DFT results

When Li4Ca3Si2N6 [C2/m] is calculated with r2SCAN meta-GGA, the average Li vibrational frequency ω$_{av}$ is 459 cm^-1, the average Ca vibrational frequency ω$_{av}$ is 200 cm^-1, the average Si vibrational frequency ω$_{av}$ is 509 cm^-1 and the average N vibrational frequency ω$_{av}$ is 506 cm^-1.

We ran r2SCAN+rVV10 on MgHgSe$_{2}$ [Cm, No. 8] and found that its energy above the convex hull is 35 meV atom⁻¹, its E$_{coh}$ is 2.82 eV per atom, its ρ is 5.79 g/cm³ and its formation energy with SOC is -0.833 eV per atom.

When scheelite-type zirconium silicate is calculated with r2SCAN meta-GGA, the Δa/a$_{0}$ in percent at a ΔV/V$_{0}$ of 1% is 0.25 and the Δc/c (%) per 1% ΔV/V is 0.49.

When negative charge carriers (e⁻) in BaGa$_{2}$Te$_{4}$ [Cccm, No. 66] is calculated with r2SCAN + spin-orbit coupling (remark: The undoped crystal's own electrons and holes change the coefficient by 10 μV/K or more up to 10¹⁸ per cm³ at 900 K, and the second set's often at heavier doping and lower temperature too. Those values hang on the gap, and on giving electrons and holes the same relaxation time. r2SCAN usually makes a gap too narrow. HSE06 gives these bands a gap of 0.95 eV), the Seebeck coefficient at 300 K and a carrier concentration of 1e+18 cm⁻³ is -320 uV/K, the Seebeck coefficient at 300 K and a carrier concentration of 1e+19 cm⁻³ is -141 uV/K and the Seebeck coefficient at 300 K and a carrier concentration of 1e+20 cm⁻³ is -39 uV/K.

When CaZn2N2 [P-3m1] is calculated with r2SCAN meta-GGA, the energy above the convex hull is 0.0 meV atom⁻¹, the E$_{coh}$ is 3.47 eV per atom and the ρ is 5.39 g/cm³.

We ran r2SCAN + spin-orbit coupling on tungsten trioxide [Pbcm, No. 57] and found that its intrinsic S at T = 900 K (DOS scattering model) is -883 uV/K.

When positive charge carriers (holes) in W$_{2}$MoTe$_{4}$Se$_{2}$ [P3m1, No. 156] is calculated with HSE06 + spin-orbit coupling, the Seebeck coefficient at 900 K and a carrier concentration of 1e+18 cm⁻³ is -98 uV/K, the Seebeck coefficient at 900 K and a carrier concentration of 1e+19 cm⁻³ is 106 uV/K, the Seebeck coefficient at 900 K and a carrier concentration of 1e+20 cm⁻³ is 141 uV/K and the Seebeck coefficient at 900 K and a carrier concentration of 1e+21 cm⁻³ is 91 uV/K.

We ran r2SCAN meta-GGA on MgRu$_{6}$P$_{4}$ [P$\bar{6}$m2, No. 187] and found that its plasma frequency ω$_{p}$ is 3.4 eV, its rms Fermi velocity is 0.39 ×10⁶ m/s, its density of states at the Fermi level for both spins is 0.38 per eV per atom, its Eliashberg coupling constant λ is 0.41, its electron-phonon coupling parameter for transport is 0.44 and its λ$_{tr}$-weighted median phonon energy is 17 meV.